Simulation summary

r2SCAN+rVV10 predicts that monoclinic C12H10N4O2 (space group No. 14) has an elastic stiffness C44 of 6.8 GPa, an elastic stiffness C55 of 3.0 GPa, an elastic stiffness C66 of 14.0 GPa, an elastic stiffness C15 of -0.2 GPa, an elastic stiffness C25 of -1.0 GPa and an elastic stiffness C35 of 0.1 GPa. r²SCAN predicts that Zr6InAl (space group P4/mmm) has an average Bader charge of Zr of 0.46 e, an average Bader charge of In of -1.48 e and an average Bader charge of Al of -1.27 e. r2SCAN+rVV10 predicts that rhombohedral ordered Cs0.5Na0.5SnBr3 (space group No. 146) has a mean Cs Bader volume of 42.1 Å^3, a mean Na Bader volume of 10.3 Å^3, a mean Sn Bader volume of 24.5 Å^3 and a mean Br Bader volume of 42.7 Å^3. r²SCAN gives orthorhombic Sc3Ni2Ga7 (space group No. 65) a hyperbolic bandwidth of 0.00 eV and an average interband dielectric loss factor ε″ over the 800–2500 nm band of 37. r²SCAN gives tetragonal Cu8Ge (space group No. 139) an elastic stiffness C11 of 253 GPa, an elastic stiffness C12 of 80.9 GPa, an elastic stiffness C13 of 135 GPa, an elastic stiffness C33 of 194 GPa, an elastic stiffness C44 of 75.1 GPa and an elastic stiffness C66 of 17.1 GPa. r²SCAN predicts that orthorhombic TaCr2Si6 (space group No. 21) has an elastic stiffness C11 of 375 GPa, an elastic stiffness C12 of 65.7 GPa, an elastic stiffness C13 of 87.3 GPa, an elastic stiffness C22 of 406 GPa, an elastic stiffness C23 of 91.6 GPa and an elastic stiffness C33 of 433 GPa. r²SCAN predicts that trigonal WCoP8 (space group No. 163) has a shear modulus of 128 GPa, an elastic modulus of 303 GPa, a Poisson's ratio of 0.18, a calculated density of 5.62 g/cm^3, a hydrostatic bulk modulus of 160 GPa and an AU of 0.13. r²SCAN gives orthorhombic NbSnSb (space group No. 69) a density of states at the Fermi level with spin-orbit coupling of 0.31 per eV per atom.